{"formula": "CGe7", "sg": "P-43m, cubic", "xc": "PBEsol", "electronic density of states near the Fermi level (within about 0.4 eV) [states/eV per atom]": 0.126}
{"formula": "Ta3Al5 intermetallic", "sg": "P4/mmm, tetragonal", "case": "In substitutional on Al (InAl) (next to 8 Al and 4 Ta), on 1 of 20 sublattice sites", "xc": "r²SCAN+rVV10", "electronic density of states near the Fermi level (within about 0.4 eV) [states/eV per atom]": 0.376}
{"formula": "Al2Ir intermetallic", "sg": "P4/mmm, tetragonal", "case": "Ag substitutional on Ir (AgIr), on 1 of 8 sublattice sites", "xc": "PBEsol", "electronic density of states near the Fermi level (within about 0.4 eV) [states/eV per atom]": 0.370}
{"formula": "titanium nickel silicide (TiNiSi4)", "sg": "P4/mmm, tetragonal", "xc": "PBEsol", "electronic density of states near the Fermi level (within about 0.4 eV) [states/eV per atom]": 0.326}
{"formula": "Ta3Nb3C2N4", "sg": "Pm", "case": "O substituting for N (site 4 of 4), 25% O", "xc": "SCAN", "electronic density of states near the Fermi level (within about 0.4 eV) [states/eV per atom]": 0.131}
{"formula": "zirconium aluminum carbide (Zr5Al2C3)", "sg": "R-3m, rhombohedral", "xc": "PBEsol", "electronic density of states near the Fermi level (within about 0.4 eV) [states/eV per atom]": 0.353}
{"formula": "TiCuAl4 intermetallic", "sg": "I4/mmm, tetragonal", "xc": "PBE", "remark": "doubtful", "electronic density of states near the Fermi level (within about 0.4 eV) [states/eV per atom]": 0.742}
{"formula": "nickel disilicide (NiSi2)", "sg": "Fm-3m, cubic", "case": "neutral N interstitial (N_{i}), 24-atom host supercell", "xc": "PBEsol", "electronic density of states near the Fermi level (within about 0.4 eV) [states/eV per atom]": 0.264}
{"formula": "Nb6CN2", "sg": "P312", "xc": "PBE", "electronic density of states near the Fermi level (within about 0.4 eV) [states/eV per atom]": 0.384, "alloy formation enthalpy from the P-31m parent compounds Nb2N and Nb2C [meV/atom]": -21.80}
{"formula": "C2Hf3N3Zr2", "sg": "Cm, monoclinic", "case": "neutral Hf vacancy (VHf) (site 3 of 3), 30-atom host supercell", "xc": "PBE", "electronic density of states near the Fermi level (within about 0.4 eV) [states/eV per atom]": 0.203}
{"formula": "Ta6C2N", "sg": "P312", "case": "B substituting for C (site 1 of 2), 1 in 6", "xc": "PBEsol", "electronic density of states near the Fermi level (within about 0.4 eV) [states/eV per atom]": 0.350}
{"formula": "CNb2Sn MAX phase", "xc": "PBEsol", "electronic density of states near the Fermi level (within about 0.4 eV) [states/eV per atom]": 0.485}
{"formula": "B2 GaRu", "sg": "Pm-3m, cubic", "case": "neutral Ru vacancy (VRu), 32-atom host supercell", "xc": "PBE", "electronic density of states near the Fermi level (within about 0.4 eV) [states/eV per atom]": 0.786}
{"formula": "molybdenum diarsenide (MoAs2)", "sg": "C2/m, monoclinic", "case": "Ta substitutional on Mo (TaMo), x_Ta = 16.7%", "xc": "PBEsol", "electronic density of states near the Fermi level (within about 0.4 eV) [states/eV per atom]": 0.403}
{"formula": "Mg3Al intermetallic", "sg": "P6_3/mmc, hexagonal", "xc": "r²SCAN", "electronic density of states near the Fermi level (within about 0.4 eV) [states/eV per atom]": 0.414}
{"formula": "Co2NiSi6", "sg": "P-3m1", "case": "Fe substituting for Co, 25% Fe", "xc": "WC", "electronic density of states near the Fermi level (within about 0.4 eV) [states/eV per atom]": 0.309}
{"formula": "elemental rubidium (Rb)", "sg": "Im-3m, cubic", "xc": "rev-vdW-DF2", "electronic density of states near the Fermi level (within about 0.4 eV) [states/eV per atom]": 0.919}
{"formula": "CSi5", "sg": "I-4m2, tetragonal", "xc": "PBEsol", "electronic density of states near the Fermi level (within about 0.4 eV) [states/eV per atom]": 0.106}
{"formula": "Li2Ga2SiGe", "sg": "P-4m2", "xc": "optB86b-vdW", "electronic density of states near the Fermi level (within about 0.4 eV) [states/eV per atom]": 0.053, "alloy formation enthalpy from the F-43m parent compounds LiGaSi and LiGaGe [meV/atom]": 3.040}
{"formula": "Ni2In-type AlZr2", "xc": "PBEsol", "electronic density of states near the Fermi level (within about 0.4 eV) [states/eV per atom]": 0.919}
{"formula": "indium iron oxide (InFe3O6)", "sg": "R3, rhombohedral", "case": "neutral Fe vacancy (VFe) (site 1 of 3), 40-atom host supercell", "xc": "PBEsol", "electronic density of states near the Fermi level (within about 0.4 eV) [states/eV per atom]": 0.665, "spin polarization around the Fermi energy [%]": -59.57, "net magnetic moment of the simulation cell (spin only) [μ_B]": 26.05, "highest spin magnetic moment among all atomic sites [μ_B]": 3.447}
{"formula": "AlAg3 intermetallic", "sg": "Pm-3m, cubic", "xc": "PBE", "electronic density of states near the Fermi level (within about 0.4 eV) [states/eV per atom]": 0.319}
{"formula": "ScTaB4", "sg": "Pmmm", "xc": "LDA", "electronic density of states near the Fermi level (within about 0.4 eV) [states/eV per atom]": 0.112}
{"formula": "zirconium diarsenide (ZrAs2)", "sg": "Pnma, orthorhombic", "case": "neutral As vacancy (VAs) (8-fold site), 24-atom host supercell", "xc": "vdW-DF-cx", "electronic density of states near the Fermi level (within about 0.4 eV) [states/eV per atom]": 0.247}
{"formula": "RuIr intermetallic", "sg": "P-6m2, hexagonal", "case": "neutral Ir vacancy (VIr), 36-atom host supercell", "xc": "LDA", "electronic density of states near the Fermi level (within about 0.4 eV) [states/eV per atom]": 0.932}
{"formula": "cobalt hafnium zirconium silicide (Co4HfZrSi4)", "sg": "Cmmm, orthorhombic", "xc": "LDA", "electronic density of states near the Fermi level (within about 0.4 eV) [states/eV per atom]": 0.598}
{"formula": "Fe7Co intermetallic", "sg": "Im-3m, cubic", "xc": "revPBE", "electronic density of states near the Fermi level (within about 0.4 eV) [states/eV per atom]": 0.791, "spin polarization around the Fermi energy [%]": 22.75, "highest spin magnetic moment among all atomic sites [μ_B]": 2.416}
{"formula": "rock salt tantalum(IV) carbide", "sg": "Fm-3m, cubic", "xc": "PW91", "remark": "doubtful", "electronic density of states near the Fermi level (within about 0.4 eV) [states/eV per atom]": 0.302}
{"formula": "Au3AgIn intermetallic", "sg": "P3m1, trigonal", "xc": "PBEsol", "remark": "doubtful", "electronic density of states near the Fermi level (within about 0.4 eV) [states/eV per atom]": 0.310}
{"formula": "Ti4AlSi3", "sg": "I4/mmm", "xc": "PW91", "electronic density of states near the Fermi level (within about 0.4 eV) [states/eV per atom]": 0.627}
{"formula": "MgAg3 intermetallic", "sg": "I4/mmm, tetragonal", "xc": "PBE+D3(BJ)", "electronic density of states near the Fermi level (within about 0.4 eV) [states/eV per atom]": 0.275}
{"formula": "GeSiW", "sg": "I4mm, tetragonal", "xc": "rev-vdW-DF2", "electronic density of states near the Fermi level (within about 0.4 eV) [states/eV per atom]": 0.215}